DFT results

[PET-OMAD-S (machine-learned potential)] WReO6 (space group P4/mmm), V_{Re}^{0}, 32 atoms per supercell, pure elements as reference: formation enthalpy = 12.7 eV